First-principles data

According to MACE-MPA-0 (machine-learned potential), MnFe2Co2Ni7 intermetallic (P-4m2) has a ΔH_f of -0.07 eV per atom.